Computed values

monoclinic K3RbGe2As4 in No. 8, -2% uniaxial strain along [100]; MACE-MPA-0+D3(BJ) (machine-learned potential); volume per atom: 30 Å³/atom